- C_Si near the nitrided SiO<sub>2</sub>/4H-SiC(11-20) interface, depth 0.9 Å in 4H-SiC, interface 1: DFT-r2SCAN (remark: one site in one model; shallow levels aren't counted) energetically favored charge state across the whole 4H-SiC bandgap 0.00 e